DFT results

WPd2Cu (space group Fmmm)
functional: OFR2
density of electronic states g(E) within roughly 0.4 eV on either side of the Fermi level: 0.753 states/eV per atom

orthorhombic Co$_{6}$MnPt$_{5}$ (space group Cmmm, no. 65)
functional: HSE06 hybrid DFT
density of electronic states g(E) within roughly 0.4 eV on either side of the Fermi level: 0.314 states/eV per atom
spin polarisation near the Fermi level: -32.33 %
highest spin magnetic moment among all atomic sites: 4.056 Bohr magnetons